Compound & System & Theory & Remark & Result \\
\hline
fluorinated ($\bar{1}$11) facet of m-HfO$_{2}$ (θ_F = 18.3 nm⁻²) & C atom (bonded to O and W; one of 6 alike) of intact adsorbed W(CO)6, θ = 0.76 nm⁻² & PBEsol ΔSCF on r2SCAN+rVV10 geometries & its lab check passed, but had no case like this; the surface is metastable, as it has a lower form; a bond of the surface opens & C 1s core ionization energy (relative to the vacuum level of the surface with no adsorbate, calibrated using one experimental peak) 293.22 eV \\
clean Cu(111) & C atom (bonded to 2 H, C and P) of intact adsorbed BuPO3H2, θ = 0.67 nm⁻² & r2SCAN ΔSCF on r2SCAN+rVV10 geometries & its lab check passed, but had no case like this & E$_{B}$(C 1s) (E$_{F}$ = 0, calibrated to one experimental line) 285.12 eV \\
bare ($\bar{1}$11) surface of monoclinic ZrO$_{2}$ & C atom (bonded to 2 F and C, and to O of the surface) of intact adsorbed hexafluorobutadiene, θ = 0.75 nm⁻² & PBEsol ΔSCF on r2SCAN+rVV10 geometries & its lab check passed, but had no case like this; at best metastable, as a reacted form is lower & C 1s core ionization energy (relative to the vacuum level of the surface with no adsorbate, calibrated using one experimental peak) 295.68 eV \\
H-terminated Ge(111) (one H per top-layer Ge atom) & C atom (in C3H9Si; bonded to 3 H and Si; one of 3 alike) of the adsorbed product of the step Ge-H* + SiMe3(NMe2) → Ge-SiMe3* + HNMe2, θ = 0.80 nm⁻² & HSE06 ΔSCF on r2SCAN+rVV10 geometries & its lab check passed, but had no case like this; the product may have lower forms & C 1s core ionization energy (relative to the vacuum level of the surface with no adsorbate, calibrated using one experimental peak) 288.73 eV \\
Si(100)-(2×1), with one NH2 and one H on each dimer, and every NH2 on the same side of the row & C atom (in C4F6; bonded to 2 F and C, and to N of the surface; one of 2 alike) of reacted hexafluorobutadiene (turned into C4H4F6N2 (with H4N2 from the slab, on Si)), coverage 0.85 per nm² & r2SCAN ΔSCF on r2SCAN+rVV10 geometries & its lab check passed, but had no case like this; other products may be lower & C 1s core ionization energy (relative to the vacuum level of the surface with no adsorbate, calibrated using one experimental peak) 294.52 eV \\
pristine (0001) facet of α-phase Al$_{2}$O$_{3}$ & C atom (in C11H10Co2O5; bonded to 3 H and C; one of 3 alike) of the adsorbed product of the step CCTBA → CO* + C11H10Co2O5* (CCTBA dissociates at its Co-C bond), θ = 0.73 nm⁻² & r2SCAN ΔSCF on r2SCAN+rVV10 geometries & its lab check passed, but had no case like this; the product may have lower forms & C 1s core ionization energy (relative to the vacuum level of the surface with no adsorbate, calibrated using one experimental peak) 289.76 eV \\
amorphous SiO$_{2}$ surface at a coverage of 4.1 F atoms per nm² & C atom (bonded to 3 H and N; one of 3 alike) of intact adsorbed NMe3, θ = 0.69 nm⁻² & HSE06 ΔSCF on r2SCAN+rVV10 geometries & its lab check passed, but had no case like this; one small patch, and a learned potential made the glass; the surface is metastable, as it has a lower form & C 1s core ionization energy (relative to the vacuum level of the surface with no adsorbate, calibrated using one experimental peak) 292.34 eV \\
Mo(110) slab with a p(2×1) array of O adatoms in threefold-coordinated hollows (½ monolayer) & C atom (in C6H14N; bonded to H, N and 2 C; C-N 1.49 Å, C-C 1.53 to 1.54 Å) of the adsorbed product of the step SiH3(NiPr2) → SiH3* + NiPr2*, θ = 0.89 nm⁻² & RPBE ΔSCF on r2SCAN+rVV10 geometries & its lab check passed, but had no case like this; the product may have lower forms & E$_{B}$(C 1s) (E$_{F}$ = 0, calibrated to one experimental line) 285.20 eV \\